{"compound": "amorphous-phase InGaZnO4", "system": "In atom (bonded to 5 O; to 4 O without the defect; 2.72 Å from the defect) at interstitial H (charge +1; as a hydroxyl; nearest metals Ga at 2.5 Å, Zn at 2.6 Å, Zn at 2.7 Å, In at 2.7 Å and Zn at 3.1 Å)", "method": "r²SCAN", "remark": "such values missed their lab check, which had only other elements; a learned potential made the glass", "quadrupole coupling C_Q of ¹¹⁵In [MHz]": -376, "field-gradient asymmetry η": 0.50}